SrAg2O4 (space group I41/a) was studied in r2SCAN, where its electron mass m* in the basal (ab) plane equals 2.2 m_e and its electron effective mass along the c axis equals 6.6 m_e.
Within r2SCAN, Ni2Ge (space group Pnma) is found to have a Ni 3d contribution to N(EF) in states per eV per Ni atom of 0.55, a Ge 4s contribution to N(EF) in states per eV per Ge atom of 0.038 and a Ge 4p contribution to N(EF) in states per eV per Ge atom of 0.30.
CuTi3Sn2(PO4)6 (space group P1) was studied in r2SCAN+U, where its formation energy equals -2.52 eV per atom.
Within r2SCAN, Ni2SnS3 (space group P-3m1) is found to have a Drude plasma energy ħΩ_p of 1.90 eV, an RMS Fermi velocity of 2.95 ×10⁵ m/s, an electrical resistivity times electron MFP of 42.5 ×10⁻¹⁶ Ω m², an ωp,min of 1.78 eV, an ωp,max of 2.14 eV and a figure of merit ρλ along the optimal transport axis of 32.4 ×10⁻¹⁶ Ω m².
CdSb2O6 (space group P-31m) was studied in r2SCAN, where its shear modulus of elasticity equals 54.3 GPa, its Young's modulus E equals 143 GPa, its Poisson coefficient equals 0.31, its volumetric mass density equals 6.49 g/cc, its bulk modulus B equals 115 GPa and its universal elastic anisotropy index equals 0.86.
ScCu4Zn2Al (space group R-3m) was studied in r2SCAN, where its lightness in the CIE L*a*b* color space equals 80, its CIELAB a* equals 1, its CIE b* equals 1 and its C* equals 2.
Within r2SCAN, TlGd(CO3)2 (space group C2/c) is found to have a formation energy of -2.06 eV per atom.
HgAl2Po4 (space group I-4) was studied in r2SCAN+rVV10 shifted to the HSE06 gap, where its n(0) equals 3.33, its ε∞ equals 11.1, its optical constant n at 589 nm equals 4.28, its birefringence Δn at long wavelengths equals 0.093, its optical birefringence at 589 nm equals 0.009 and its direct-transition absorption onset at α = 1 × 10⁴ cm⁻¹ equals 0.93 eV.